Simulation summary

PBEsol on HSE06 geometries run on hexagonal GaN, Fe-O pair (Fe(Ga)–O(N)), charge 0, spin 2, about Cs symmetry, nucleus: Fe with 3 N at 1.98 to 2.07 Å and 1 O at 2.20 Å, part of the defect and with the most spin (remark: transition-metal guests' couplings missed their lab check; the orbital term is left out, and may be large) finished: A_iso(⁵⁷Fe) = -7.72 MHz, ⁵⁷Fe dipolar hyperfine parameter A_dip (A∥ = A_iso + 2A_dip) = 5.11 MHz